DFT-r2SCAN gives Ba<sub>5</sub>S<sub>4</sub>Se (C2/m) (remark: doubtful) a CBM effective mass of 0.44 m_e.
DFT-PBEsol gives TlCaSbI<sub>4</sub>Br<sub>2</sub> (C2) (remark: doubtful) a CBM effective mass of 0.59 m_e.
DFT (LDA) gives Sb<sub>4</sub>O<sub>4</sub>SeS (Pm) (remark: doubtful) a CBM effective mass of 0.42 m_e.
DFT-r2SCAN gives LiSnNO (R3m) a CBM effective mass of 0.20 m_e.
DFT-PBEsol gives Au<sub>2</sub>MgGeS<sub>2</sub>Se<sub>2</sub> (C2) (remark: doubtful) a CBM effective mass of 0.52 m_e.
DFT-PBEsol gives calcium ferrate(VI) (I4<sub>1</sub>/a) a CBM effective mass of 2.18 m_e.
DFT-r2SCAN predicts that ZnAg<sub>2</sub>GeTe<sub>4</sub> (I-4) has a CBM effective mass of 0.06 m_e.
vdW-DF-cx gives InSc<sub>2</sub>YN<sub>4</sub> (Pmmm) a CBM effective mass of 0.29 m_e.
DFT-PBEsol gives Ca<sub>4</sub>P<sub>2</sub>ClBr (P2/m) (remark: doubtful) a CBM effective mass of 0.45 m_e.
DFT-PBEsol gives Sb<sub>2</sub>O<sub>2</sub>S (Pnnm) (remark: doubtful: the gap is so narrow that the bands may be inverted) a CBM effective mass of 0.20 m_e.
DFT-PBEsol gives Zn4STe3 (I-42m) a CBM effective mass of 0.10 m_e.
DFT-PBEsol gives Rb<sub>2</sub>GeAs<sub>2</sub> (Ibam) (remark: doubtful) a CBM effective mass of 0.16 m_e.